At the AM05 level, Ga3AlAsSbP2 in Pmm2 (remark: doubtful) shows a harmonic average of the effective mass of holes over crystal directions of 0.302 m0.
According to optB88-vdW, orthorhombic PbTe3Zn2 in Imm2, orthorhombic has a harmonic average of the effective mass of holes over crystal directions of 0.369 m0.
According to r²SCAN, monoclinic LiNa2Se3 in Cm, monoclinic has a harmonic average of the effective mass of holes over crystal directions of 1.171 m0.
At the AK13 level, cubic aluminum orthovanadate in Fd-3m, cubic shows a harmonic average of the effective mass of holes over crystal directions of 1.701 m0.
At the r²SCAN level, tetragonal BeCdSSe in P-4m2, tetragonal shows a harmonic average of the effective mass of holes over crystal directions of 0.417 m0.
At the TASK level, monoclinic CaCs2Se4Th in P2/m, monoclinic shows a harmonic average of the effective mass of holes over crystal directions of 1.060 m0.
According to GGA-PBEsol, monoclinic Ag2SSiSrTe3 in Cm, monoclinic (remark: doubtful) has a harmonic average of the effective mass of holes over crystal directions of 0.676 m0.
At the r²SCAN level, Cs2H2S in C2/c (remark: doubtful) shows a harmonic average of the effective mass of holes over crystal directions of 2.302 m0.
At the GGA-PBEsol level, cubic Ac4Cl4SSe3 in P-43m, cubic (remark: doubtful) shows a harmonic average of the effective mass of holes over crystal directions of 1.050 m0.
According to HSE, In4SOTe4 in Imm2 (remark: doubtful) has a harmonic average of the effective mass of holes over crystal directions of 0.290 m0.
According to LDA, orthorhombic AsMg2N3 in Cmc2_1, orthorhombic has a harmonic average of the effective mass of holes over crystal directions of 1.259 m0.
According to GAM, rhombohedral BaLaO6RuSr in R3, rhombohedral (remark: not the ground state) has a harmonic average of the effective mass of holes over crystal directions of 3.239 m0, a largest on-site spin moment of 2.118 Bohr magnetons and an enthalpy of mixing ΔH_mix from the R-3 end members Ba2LaRuO6 and Sr2LaRuO6 of 5.488 meV/atom.
At the HSE level, cubic CoSiTa in F-43m, cubic (remark: doubtful) shows a harmonic average of the effective mass of holes over crystal directions of 0.660 m0.
At the r²SCAN level, Rb2GaAlO4 in I-4 shows a harmonic average of the effective mass of holes over crystal directions of 2.463 m0.
According to GGA-PBEsol, orthorhombic LuN2OTa in Pmc2_1, orthorhombic has a harmonic average of the effective mass of holes over crystal directions of 0.635 m0, a VRH shear modulus G of 94.58 GPa, an E_VRH of 239.7 GPa, an isotropic Poisson ratio (VRH) of 0.267 and a longitudinal wave velocity of the polycrystalline aggregate of 5.235 km s⁻¹.
At the r2SCAN+D3(BJ) level, monoclinic AsCl2F in Cm, monoclinic (remark: doubtful: it relaxed to a cell whose proportions differ from the given one's by over 8%) shows a harmonic average of the effective mass of holes over crystal directions of 1.561 m0, a VRH shear modulus G of 3.99 GPa, an E_VRH of 10.38 GPa and an isotropic Poisson ratio (VRH) of 0.300.
At the r2SCAN+SOC level, monoclinic PbSSe2TeZn3 in Pm, monoclinic shows a harmonic average of the effective mass of holes over crystal directions of 0.588 m0 and an enthalpy of mixing ΔH_mix from the Pm end members PbZn3TeSe3 and PbZn3TeS3 of -10.20 meV/atom.
According to LAK, K3YI6 in R-3 has a harmonic average of the effective mass of holes over crystal directions of 0.904 m0.
According to PBEsol+U, trigonal SSe4TeZn6 in P3m1, trigonal has a harmonic average of the effective mass of holes over crystal directions of 0.297 m0.
According to r²SCAN, tetragonal AlCs2H5 in P4/mmm, tetragonal has a harmonic average of the effective mass of holes over crystal directions of 1.048 m0.
According to LDA, tetragonal BiBrO2Sn in I4mm, tetragonal has a harmonic average of the effective mass of holes over crystal directions of 0.937 m0.
At the MS2 level, rhombohedral BrFTl2 in R-3m, rhombohedral shows a harmonic average of the effective mass of holes over crystal directions of 0.386 m0.
At the r2SCAN+D3(BJ) level, In2AlGaS4 in Cm shows a harmonic average of the effective mass of holes over crystal directions of 0.507 m0 and a highest Gamma-point phonon wavenumber of the calculated cell of 476.2 1/cm.
At the optB88-vdW level, tetragonal Al2CS in I-42d, tetragonal (remark: doubtful) shows a harmonic average of the effective mass of holes over crystal directions of 0.507 m0.